DFT results

Crystal, System, Theory, Remark, "Energy change of the surface reaction, each species adsorbed on its own [eV]"
surface dissociation step CH2CCHC* + * → CH2CCC* + H* on Co/Si-terminated CoSi(100), -, optB88-vdW//rev-vdW-DF2, not checked against measurements, 0.70
splitting of adsorbed N2 into 2 adsorbed nitrogen atoms on the silicon-terminated (112) face of tetragonal MoSi2 already carrying 9.7 nitrogen atoms per square nanometer, A = 1.24 nm², rev-vdW-DF2, not checked against measurements; the surface itself rearranges; the layer rearranges into a lower form than its reference; the layer has a lower arrangement that the search missed; may include a further rebuilding of the surface, -0.98